First-principles data

rhombohedral Ta3V3Rh2 (space group R32, no. 155) by r²SCAN => interband ε2 (0.5 eV) 99, interband ε2 (0.75 eV) 79, interband ε2 (1 eV) 52, interband ε2 (1.25 eV) 50, interband ε2 (1.5 eV) 52, interband ε2 (2 eV) 43